Computed values

monoclinic copper oxide Cu$_3$O$_4$ (P2$_1$/c)
functional: a learned potential, which relaxed it where DFT didn't
volume from machine-learning force field relaxation without DFT refinement: 10.98 Å³/atom
formation energy (MLIP relaxation, no DFT): -0.536 eV atom⁻¹
energy above hull (E$_{hull}$) from relaxation with only a machine learning interatomic potential: 127 meV/atom

KLi3Co2In6 (P6/mmm)
functional: a learned potential, which relaxed it where DFT didn't
volume from machine-learning force field relaxation without DFT refinement: 19.42 Å³/atom
formation energy (MLIP relaxation, no DFT): -0.129 eV atom⁻¹
energy above hull (E$_{hull}$) from relaxation with only a machine learning interatomic potential: 92 meV/atom

triclinic sodium orthostannate (P$\bar{1}$)
functional: the learned potential PET-MAD, at its own relaxed structure and not DFT's
volume from machine-learning force field relaxation without DFT refinement: 14.81 Å³/atom
formation energy (MLIP relaxation, no DFT): -1.713 eV atom⁻¹
energy above hull (E$_{hull}$) from relaxation with only a machine learning interatomic potential: 26 meV/atom

tetragonal lithium thallium sulfide Li$_5$TlS$_4$ (P$\bar{4}$m2)
functional: a learned potential, which relaxed it where DFT didn't
volume from machine-learning force field relaxation without DFT refinement: 18.12 Å³/atom
formation energy (MLIP relaxation, no DFT): -1.158 eV atom⁻¹
energy above hull (E$_{hull}$) from relaxation with only a machine learning interatomic potential: 80 meV/atom

triclinic Rb$_4$Pb$_3$P$_4$S$_{15}$ (P1)
functional: a learned potential, which relaxed it where DFT didn't
volume from machine-learning force field relaxation without DFT refinement: 27.06 Å³/atom
formation energy (MLIP relaxation, no DFT): -0.736 eV atom⁻¹
energy above hull (E$_{hull}$) from relaxation with only a machine learning interatomic potential: 49 meV/atom

orthorhombic Ca$_6$PdPb intermetallic (Immm)
functional: a learned potential, which relaxed it where DFT didn't
volume from machine-learning force field relaxation without DFT refinement: 33.11 Å³/atom
formation energy (MLIP relaxation, no DFT): -0.383 eV atom⁻¹
energy above hull (E$_{hull}$) from relaxation with only a machine learning interatomic potential: 59 meV/atom

cubic cesium rubidium oxide CsRbO (F$\bar{4}$3m)
functional: a learned potential, which relaxed it where DFT didn't
volume from machine-learning force field relaxation without DFT refinement: 27.40 Å³/atom
formation energy (MLIP relaxation, no DFT): -1.100 eV atom⁻¹
energy above hull (E$_{hull}$) from relaxation with only a machine learning interatomic potential: 34 meV/atom

hexagonal LaHf$_4$Zn$_8$ intermetallic (P6/mmm)
functional: a learned potential, which relaxed it where DFT didn't
volume from machine-learning force field relaxation without DFT refinement: 18.10 Å³/atom
formation energy (MLIP relaxation, no DFT): -0.258 eV atom⁻¹
energy above hull (E$_{hull}$) from relaxation with only a machine learning interatomic potential: 7 meV/atom

CsRu2NbTe6 (P-1)
functional: a learned potential, which relaxed it where DFT didn't
volume from machine-learning force field relaxation without DFT refinement: 32.06 Å³/atom
formation energy (MLIP relaxation, no DFT): -0.542 eV atom⁻¹
energy above hull (E$_{hull}$) from relaxation with only a machine learning interatomic potential: 72 meV/atom

monoclinic GdO$_3$H$_4$Cl (C2/m)
functional: a learned potential, which relaxed it where DFT didn't
volume from machine-learning force field relaxation without DFT refinement: 11.40 Å³/atom
formation energy (MLIP relaxation, no DFT): -1.887 eV atom⁻¹
energy above hull (E$_{hull}$) from relaxation with only a machine learning interatomic potential: 43 meV/atom

orthorhombic CsPt$_2$HgCd$_2$ intermetallic (Cmmm)
functional: the learned potential PET-MAD, at its own relaxed structure and not DFT's
volume from machine-learning force field relaxation without DFT refinement: 25.72 Å³/atom
formation energy (MLIP relaxation, no DFT): -0.278 eV atom⁻¹
energy above hull (E$_{hull}$) from relaxation with only a machine learning interatomic potential: 94 meV/atom

hexagonal zirconium beryllium sulfide Zr$_2$Be$_2$S (P$\bar{6}$m2)
functional: a learned potential, which relaxed it where DFT didn't
volume from machine-learning force field relaxation without DFT refinement: 14.98 Å³/atom
formation energy (MLIP relaxation, no DFT): -0.891 eV atom⁻¹
energy above hull (E$_{hull}$) from relaxation with only a machine learning interatomic potential: -15 meV/atom

Ca3La8Ni8 (P-6m2)
functional: the learned potential PET-OMATPES, at its own relaxed structure and not DFT's
volume from machine-learning force field relaxation without DFT refinement: 31.47 Å³/atom
formation energy (MLIP relaxation, no DFT): -0.171 eV atom⁻¹
energy above hull (E$_{hull}$) from relaxation with only a machine learning interatomic potential: 62 meV/atom

orthorhombic SiPN (Pnma)
functional: a learned potential, which relaxed it where DFT didn't
volume from machine-learning force field relaxation without DFT refinement: 13.87 Å³/atom
formation energy (MLIP relaxation, no DFT): -0.639 eV atom⁻¹
energy above hull (E$_{hull}$) from relaxation with only a machine learning interatomic potential: 136 meV/atom

YAuTe2 (C2/m)
functional: a learned potential, which relaxed it where DFT didn't
volume from machine-learning force field relaxation without DFT refinement: 31.72 Å³/atom
formation energy (MLIP relaxation, no DFT): -0.873 eV atom⁻¹
energy above hull (E$_{hull}$) from relaxation with only a machine learning interatomic potential: 187 meV/atom

hexagonal CsV$_3$Sn$_5$ intermetallic (P6/mmm)
functional: the learned potential PET-OMATPES, at its own relaxed structure and not DFT's
volume from machine-learning force field relaxation without DFT refinement: 28.46 Å³/atom
formation energy (MLIP relaxation, no DFT): -0.103 eV atom⁻¹
energy above hull (E$_{hull}$) from relaxation with only a machine learning interatomic potential: 57 meV/atom

Bi3Fe2Mo2O13 (Fmm2)
functional: a learned potential, which relaxed it where DFT didn't
volume from machine-learning force field relaxation without DFT refinement: 12.59 Å³/atom
formation energy (MLIP relaxation, no DFT): -1.584 eV atom⁻¹
energy above hull (E$_{hull}$) from relaxation with only a machine learning interatomic potential: 111 meV/atom

monoclinic cesium iron tin oxide CsFeSn$_2$O$_6$ (Pm)
functional: a learned potential, which relaxed it where DFT didn't
volume from machine-learning force field relaxation without DFT refinement: 17.90 Å³/atom
formation energy (MLIP relaxation, no DFT): -1.862 eV atom⁻¹
energy above hull (E$_{hull}$) from relaxation with only a machine learning interatomic potential: 61 meV/atom

orthorhombic SrIrZn$_4$ intermetallic (Cmcm)
functional: the learned potential PET-MAD, at its own relaxed structure and not DFT's
volume from machine-learning force field relaxation without DFT refinement: 18.62 Å³/atom
formation energy (MLIP relaxation, no DFT): -0.287 eV atom⁻¹
energy above hull (E$_{hull}$) from relaxation with only a machine learning interatomic potential: 11 meV/atom

orthorhombic TaCCl (Pmmn)
functional: the learned potential PET-MAD, at its own relaxed structure and not DFT's
volume from machine-learning force field relaxation without DFT refinement: 19.04 Å³/atom
formation energy (MLIP relaxation, no DFT): -0.728 eV atom⁻¹
energy above hull (E$_{hull}$) from relaxation with only a machine learning interatomic potential: 273 meV/atom

hexagonal Ta$_3$Ni$_3$B$_2$P (P$\bar{6}$2m)
functional: a learned potential, which relaxed it where DFT didn't
volume from machine-learning force field relaxation without DFT refinement: 11.56 Å³/atom
formation energy (MLIP relaxation, no DFT): -0.647 eV atom⁻¹
energy above hull (E$_{hull}$) from relaxation with only a machine learning interatomic potential: 54 meV/atom

YO3H3 (R3c)
functional: a learned potential, which relaxed it where DFT didn't
volume from machine-learning force field relaxation without DFT refinement: 10.68 Å³/atom
formation energy (MLIP relaxation, no DFT): -2.123 eV atom⁻¹
energy above hull (E$_{hull}$) from relaxation with only a machine learning interatomic potential: 71 meV/atom

rhombohedral gadolinium ruthenium iodide Gd$_8$Ru$_4$I$_3$ (R$\bar{3}$m)
functional: the learned potential PET-OMATPES, at its own relaxed structure and not DFT's
volume from machine-learning force field relaxation without DFT refinement: 30.02 Å³/atom
formation energy (MLIP relaxation, no DFT): -0.561 eV atom⁻¹
energy above hull (E$_{hull}$) from relaxation with only a machine learning interatomic potential: 127 meV/atom

Nb3Fe4Ge4 (Immm)
functional: a learned potential, which relaxed it where DFT didn't
volume from machine-learning force field relaxation without DFT refinement: 14.07 Å³/atom
formation energy (MLIP relaxation, no DFT): -0.218 eV atom⁻¹
energy above hull (E$_{hull}$) from relaxation with only a machine learning interatomic potential: 97 meV/atom

orthorhombic titanium rhenium boride TiReB$_4$ (Pbam)
functional: a learned potential, which relaxed it where DFT didn't
volume from machine-learning force field relaxation without DFT refinement: 9.16 Å³/atom
formation energy (MLIP relaxation, no DFT): -0.354 eV atom⁻¹
energy above hull (E$_{hull}$) from relaxation with only a machine learning interatomic potential: 374 meV/atom

Ru2OsIr3 (R-3)
functional: the learned potential PET-MAD, at its own relaxed structure and not DFT's
volume from machine-learning force field relaxation without DFT refinement: 13.99 Å³/atom
formation energy (MLIP relaxation, no DFT): 0.008 eV atom⁻¹
energy above hull (E$_{hull}$) from relaxation with only a machine learning interatomic potential: 39 meV/atom

orthorhombic lithium aluminum disulfide (Ibam)
functional: a learned potential, which relaxed it where DFT didn't
volume from machine-learning force field relaxation without DFT refinement: 19.25 Å³/atom
formation energy (MLIP relaxation, no DFT): -1.412 eV atom⁻¹
energy above hull (E$_{hull}$) from relaxation with only a machine learning interatomic potential: 121 meV/atom

Hf5Ti3Sb2As2 (P-4m2)
functional: a learned potential, which relaxed it where DFT didn't
volume from machine-learning force field relaxation without DFT refinement: 18.95 Å³/atom
formation energy (MLIP relaxation, no DFT): -0.755 eV atom⁻¹
energy above hull (E$_{hull}$) from relaxation with only a machine learning interatomic potential: 47 meV/atom

Li5ScS4 (R-3m)
functional: a learned potential, which relaxed it where DFT didn't
volume from machine-learning force field relaxation without DFT refinement: 15.35 Å³/atom
formation energy (MLIP relaxation, no DFT): -1.645 eV atom⁻¹
energy above hull (E$_{hull}$) from relaxation with only a machine learning interatomic potential: 108 meV/atom

cubic LiZrPtZn intermetallic (F$\bar{4}$3m)
functional: the learned potential PET-MAD, at its own relaxed structure and not DFT's
volume from machine-learning force field relaxation without DFT refinement: 15.68 Å³/atom
formation energy (MLIP relaxation, no DFT): -0.737 eV atom⁻¹
energy above hull (E$_{hull}$) from relaxation with only a machine learning interatomic potential: -22 meV/atom

cubic magnesium molybdate (F$\bar{4}$3m)
functional: a learned potential, which relaxed it where DFT didn't
volume from machine-learning force field relaxation without DFT refinement: 25.76 Å³/atom
formation energy (MLIP relaxation, no DFT): -2.347 eV atom⁻¹
energy above hull (E$_{hull}$) from relaxation with only a machine learning interatomic potential: 99 meV/atom

tetragonal cesium aluminum fluoride CsAl$_2$F$_7$ (P4/mmm)
functional: the learned potential PET-MAD, at its own relaxed structure and not DFT's
volume from machine-learning force field relaxation without DFT refinement: 13.90 Å³/atom
formation energy (MLIP relaxation, no DFT): -3.686 eV atom⁻¹
energy above hull (E$_{hull}$) from relaxation with only a machine learning interatomic potential: 60 meV/atom